| Crystal | Space group | Case | Method | Remark | Theoretical smallest direct gap [eV] |
|---|---|---|---|---|---|
| YScAl2O6 | P-3m1 | - | HSE | - | 5.990 |
| Cd6SSe5 | P3m1 | +3.38% shear strain between [0001] and [11-20] | GGA-PBE | - | 0.539 |
| WMoO6 | - | ultrathin sheet, under an in-plane biaxial strain of +1.6% | TPSS | doubtful: the gap is so narrow that the bands may be crossed or inverted | 0.840 |
| In5AlP6 | Pm | (001) plane strained biaxially by +1%, remaining dimensions unchanged | DFT-LDA | - | 0.431 |
| β-NaS | P63/mmc | +3% biaxial strain in the (0001) plane | GW (G0W0 from PBEsol) | - | 2.950 |
| AuCu5I6 | P3m1 | - | GFN1-xTB (tight binding) | - | 1.920 |
| Pb2ZrHfO6 | Pmm2 | (001)-plane biaxial strain: +2% | HSE06@PBE | - | 3.506 |
| Ba3PbNb2O9 | P63/mmc | (0001)-plane biaxial strain: -1% | AM05 | - | 2.851 |
| PbSrZr2O6 | Amm2 | - | HSE06@PBE | - | 5.093 |
| Mg6SeTe5 | Cmmm | (001)-plane biaxial strain: +2.4% | HSE06@PBE | - | 1.058 |
| Si5GeN8 | Pm | - | HSE | - | 5.649 |
| SnPtS4 | P3m1 | - | GW (G0W0 from LDA) | doubtful: the k-points may have missed a band edge, or a crossing of bands | 2.100 |
| AlB2N3 | C2/m | - | HSE | - | 4.439 |
| MgCdHgSe3 | P3m1 | (11-20)-plane biaxial strain: +0.8% | HSE06@PBE | - | 0.989 |
| Cd4ZnSeS4 | Cm | [010] axis strained uniaxially by +1.2% | HSE06@PBE | - | 1.981 |
| TiSiC2 | R3m | [0001] axis strained uniaxially by +3.6% | DFT-LDA | - | 1.219 |